Crystal	Space group	Case	Method	Remark	Result
amorphous GaZnO_x (Ga/Zn = 2/1)	-	Zn atom (bonded to 4 O at 1.89 to 1.98 Å), quenched, defect-free, sample ID 6	r²SCAN with semicore states	such values missed their lab check; a learned potential made the glass	⁶⁷Zn C_Q 20.4 MHz
near-surface N out-diffusion in tetragonal MoSi2(112) (Si-terminated)	-	N coverage 4.8 nm⁻² (4 per cell), least strongly bound atom, lowest-energy site at depth 2.15–4.3 Å → lowest-energy subsurface site at depth ≤ 2.15 Å, others stay on the surface	BEEF-vdW on rescaled rev-vdW-DF2 geometries	not checked against measurements; not the effective barrier, as the route passes a lower minimum that would trap the atom	energy of the saddle point relative to the starting site, without zero-point energy 0.50 eV
TiAlN2	I41/amd	vanadium interstitial migration, ordered phase of the alloy	DFT-r2SCAN	-	net Bader charge of the V atom in the transition state 0.31 e; V magnetic moment at the saddle point 0.46 μ_B; transition-state relaxation volume 23.1 Å³; minimum V-N distance at the transition state 1.85 Å; minimum V-Al distance at the transition state 2.20 Å; minimum V-Ti distance at the transition state 2.31 Å
IrAl3	P63/mmc	brittle cleavage parallel to the (10-10) crystallographic plane, Na3As-type, cleavage plane passing through an atomic layer (the layer's atoms shared by both halves), Al outermost on each face	DFT-r2SCAN	this cut was chosen for its relaxed work, and a flat one may break fewer bonds	bonds cut per unit area of the cleavage plane 48.5 per nm²
w-aluminum nitride	-	defect pair of Y substituting for Al and Ge substituting for Al, charge 0, spin 1/2, about C1 symmetry, nucleus: Al with 4 N at 1.83 to 1.91 Å, 3.19 Å from the atom with the most spin	DD-PBE0 on HSE06 geometries	this charge is never the stable one; the isotropic part lacks core polarization	isotropic hyperfine parameter a for ²⁷Al 10.9 MHz; ²⁷Al dipolar hyperfine coupling b (A∥ = a_iso + 2b) 1.37 MHz
adsorbate-free Ti(0001)	-	C atom (in C4H10NSi; bonded to 3 H and N; one of 2 alike) of reacted SiMe2(NMe2)2 (split into C4H10NSi (on Ti), 2 × H (on Ti) and C2H6N (on Ti)), adsorbed at an areal density of 0.84/nm²	PBEsol ΔSCF on r²SCAN+rVV10 geometries	its lab check passed, but had no case like this; other products may be lower; the hole is probably overscreened in this small cell; a charge-transfer final state, so the main line may lie higher	C 1s BE (vs. EF, one-point calibration to experiment) 286.04 eV
WO3	P21/c	interstitial Ru	DD-RSH-CAM	a lower state may be missing; a less sure level; this method missed its lab check on levels	ZPL energy for electron capture by the +5 charge state 2.12 eV; lattice relaxation energy for electron capture by the +5 charge state 0.81 eV; mean phonon energy ħω for electron capture at q = +5 74 meV; lower bound on the electron–phonon coupling strength (Huang–Rhys S) for electron capture at defect charge +5 10.9; classical activation energy for non-radiative electron capture by a centre of charge +5 0.53 eV; Eem (radiative e⁻ capture, initial charge +5) 1.31 eV
the gas-phase ligand exchange Ru(CH3)Cp(CO)2 + SiH3N(CH3)2 → Ru(N(CH3)2)Cp(CO)2 + SiH3CH3	-	-	PBE0-D3(BJ)//ωB97X-D3(BJ)	not checked against measurements	ΔH‡(298 K) relative to separated reactants on the singlet surface 235.6 kJ/mol
adsorbate-free Ir(111)	-	band of the Ir-H stretch of IrH bonded to 9 Ir and Si (one mode per cell) at the reacting site after the step SiH3* → SiH2* + H* (earlier: SiH4 dissociates at its bond to H), in-plane cell area of 1.0 nm²	rev-vdW-DF2	not checked against measurements; one H had left the Si atom beforehand, which the equation doesn't show; the product may have lower forms	IIR per cell (E ⊥ surface) 0.4 km/mol
rupture of the Zr–O linkage of Zr(OH)3-OZr(OH)3 (a molecular model of ZrO2) in water on attack by HO2⁻ (whose O–O linkage stays intact)	-	3 additional explicit H₂O, etchant at 1 mol L⁻¹, path starting with binding of the new group at the metal center	ωB97M-V/C-PCM//B3LYP-D4	this method missed its lab check; the change with temperature is unreliable; the metal has fewer neighbors than in many solids, so may react far more easily than its film; the metal may hold too few waters; ωB97M-V's barriers on metals are below measured ones; forms with a further bridge, which can be much lower, were left out	log10 k (Eyring, per bond, k in s⁻¹, 80 °C, 1 M etchant) 6.3
the gas-phase ligand exchange Rh(hfac)(CO)2 + Al(CH3)2Cl → RhCl(CO)2 + Al(hfac)(CH3)2	-	hfac: hexafluoroacetylacetonate	transition-state theory with Eckart tunneling on r²SCAN-D4//ωB97X-D3(BJ)	not checked against measurements; overstated, as the saddle lies below the reactants	log10 k at 100 °C (high-pressure limit, k in cm³ molecule⁻¹ s⁻¹) -10.2; log10 k at 200 °C (high-pressure limit, k in cm³ molecule⁻¹ s⁻¹) -11.3; log10 k at 300 °C (high-pressure limit, k in cm³ molecule⁻¹ s⁻¹) -12.1; log10 k at 400 °C (high-pressure limit, k in cm³ molecule⁻¹ s⁻¹) -12.6
the reaction Si2H6* → SiH3SiH2* + H* on Ni-terminated δ-Ni2Si(100) (axes b < a < c) precovered with 2.9 PF3 per nm²	-	1.05 nm² cell	r²SCAN+rVV10//rev-vdW-DF2	not checked against measurements; the layer rearranges into a higher form than its reference, and a lower one may exist; it may split as it lands	energy change of the surface reaction, each species adsorbed on its own -0.18 eV
a-InGaZnO (In:Ga:Zn = 5:1:3)	-	O atom (bonded to 2 In and 2 Zn; 3.58 Å from the defect) at interstitial H (charge -1; as a hydroxyl; nearest metals In at 2.5 Å, In at 2.5 Å, Zn at 2.5 Å, In at 2.6 Å and In at 2.7 Å)	DFT-r2SCAN	not checked against measurements; a learned potential made the glass; it may ionize in a larger cell; metals trap two of the electrons, and in HSE06 such forms are almost never as stable as charge +1; includes a lasting rearrangement of the glass; without the cell's charged background, about 0.2 eV higher per unit of positive charge; with the core hole its sign may differ	initial-state O 1s core-level shift (CLS) from the mean O binding energy in the defect-free film -0.26 eV; O 1s binding energy shift in the initial-state approximation, relative to the same atom without the defect -0.21 eV
product complex of the gas-phase abstraction Sc(N(CH3)2)3 + NH2 → Sc(CH3NCH2)(N(CH3)2)2 + NH3	-	doublet spin state	ωB97M-V//ωB97X-D3(BJ)	not checked against measurements	ΔH(298 K) relative to separated reactants -199.6 kJ/mol
hydroxylated anatase TiO2(001), with 4.7 terminal OH per nm²	-	Ti atom (in C8H20N2Ti; bonded to 2 N, and to 2 O of the surface) of the adsorbed product of the step O-H* + O-Ti(NEt2)3* → (O)2Ti(NEt2)2* + HNEt2 (earlier: Ti(NEt2)4 binds at O-H and loses NEt2 as HNEt2), coverage 0.78 per nm²	HSE06 ΔSCF on r²SCAN+rVV10 geometries	its lab check passed, but had no case like this; the real surface's full reconstruction is left out; the product may have lower forms; less sure for a transition metal in a compound	Ti 2p3/2 CLS relative to the substrate component -1.91 eV
Pd2Si	P-62m	Nb migration by the vacancy mechanism, on Pd's site, paired with a vacancy of Pd, rich limits set by the pure elements or spontaneous vacancies, ignoring other compounds	PBEsol on r²SCAN geometries	the same calculation in r2SCAN missed its lab check; diffusion in real samples may be far faster	Q with thermal equilibrium vacancies (Pd-rich limit) 3.47 eV; Q with thermal equilibrium vacancies (Si-rich limit) 2.32 eV
sinoite (disilicon dinitride oxide)	-	Cr substituting for Si, charge 0, spin 1, about C1 symmetry, nucleus: Si with 1 O at 1.62 Å and 3 N at 1.71 to 1.73 Å, 2.98 Å from the atom with the most spin, mean of 3 alike	PBEsol on HSE06 geometries	-	N↑ − N↓ in the atom's Voronoi cell 0.011 electrons
cleavage of the Zr–O bond by HF in water for the Zr(OH)3-OZr(OH)3 cluster model of ZrO2	-	explicit solvation by 2 extra H2O, etchant conc. 1 M, alternate mechanism to the lowest found, via initial addition of the new ligand to the metal	r²SCAN-D4/SMD//B3LYP-D4	this method missed its lab check; the metal has fewer neighbors than in many solids, so may react far more easily than its film; the metal may hold too few waters; ωB97M-V's barriers on metals are below measured ones; forms with a further bridge, which can be much lower, were left out	effective activation Gibbs energy at 25 °C (maximum rise above the lowest preceding minimum, reactants included) 45.7 kJ/mol
bare W(110)	-	C atom (in CH2; bonded to 2 H, and to 3 W of the surface) of the adsorbed product of the step Me* → CH2* + H* (earlier: Me is adsorbed alone), coverage 0.88 per nm²	r²SCAN+rVV10	the product may have lower forms	minimum C–H bond length 1.10 Å; length of the longest carbon–hydrogen bond 1.16 Å; min. C-W bond length (to surface) 2.17 Å; longest adsorbate–surface C–W bond 2.35 Å; Δz above the uppermost heavy atom of the adsorbate-free surface 1.5 Å
bare In0.5Ga0.5As(110)	-	N atom (bonded to 2 H and C, and to Ga of the surface) of intact adsorbed aniline, coverage 0.69 per nm²	r²SCAN ΔSCF on r²SCAN+rVV10 geometries	its lab check passed, but had no case like this; the alloy is an ordered stand-in	N 1s core ionization energy (relative to the vacuum level of the surface with no adsorbate, calibrated using one experimental peak) 405.29 eV
a-InGaZnO (In:Ga:Zn = 1:1:4)	-	O atom (bonded to 1 Ga and 2 Zn; 3.72 Å from the defect) at interstitial H (charge -1; as a hydroxyl; nearest metals Ga at 2.5 Å, Zn at 2.6 Å, Zn at 2.6 Å, Zn at 2.9 Å and Ga at 2.9 Å)	HSE06 on r²SCAN geometries	such values missed their lab check; a learned potential made the glass; it may ionize in a larger cell; metals trap two of the electrons, and in HSE06 such forms are almost never as stable as charge +1	electric quadrupole coupling constant C_Q of the O-17 nucleus 4.38 MHz
aqueous SiF3-OSiH3 + F⁻ reaction (Si–O cleavage, SiO2 cluster model)	-	2 additional explicit water molecules, 1 M etchant, associative mechanism	ωB97M-V/SMD//B3LYP-D4	this method missed its lab check; no saddle was found, so a constrained structure stands in for it	TS1 electronic energy relative to the free reactants (Si-F bond forms) -28.3 kJ/mol
zero-bias junction of FE Hf0.5Zr0.5O2(001) (Pca2_1) with O-terminated RuO2(100) on both sides	-	8 cation planes thick, ordered alloy, rutile RuO2 strained to fit the film, abrupt single-domain model, polarization counted from cubic fluorite, with 1/2 O added and 1/2 H added for each outermost cation at its top interface	RPBE on r²SCAN+rVV10 geometries	not checked against measurements; sensitive to spin; such voltages were far off in lab checks, mostly with the wrong sign	built-in bias from the top-minus-bottom electron barrier difference at zero electric displacement 1.06 V
polar orthorhombic (Pca21) Hf0.5Zr0.5O2 with Mg on 6.25% of the cation sites and compensating vacancies on 3.12% of the O sites	-	in-plane lattice fixed to the polar phase's (001) plane at 0% biaxial strain, most stable orientation of this phase, one Hf15Zr15Mg2O62 special quasirandom structure	HSE06 on r²SCAN+rVV10 geometries	not checked against measurements	calculated band gap (counting any defect levels) 5.38 eV